Q: What does DFT-r2SCAN give for an O atom (neighbours Zn at 1.97 Å (which has 4 O), In at 2.18 Å (6 O), In at 2.21 Å (5 O), In at 2.27 Å (4 O); 2.56 Å from the defect) at an O vacancy holding one H (charge 0; as H on metal; the missing O was bonded to 2 In and 1 Ga; nearest metals In at 2.0 Å, Zn at 2.2 Å, Zn at 2.6 Å, Zn at 2.7 Å and Ga at 2.9 Å) in amorphous InGaZnO4 quenched at 270 K/ps (remark: not checked against measurements; a learned potential made the glass; it may ionize in a larger cell)?
A: The ¹⁷O a_iso is -138 MHz, the smallest-magnitude principal value of the ¹⁷O hyperfine tensor is -124 MHz, the ¹⁷O hyperfine principal value (intermediate in magnitude) is -125 MHz and the ¹⁷O hyperfine principal value (largest in magnitude) is -166 MHz.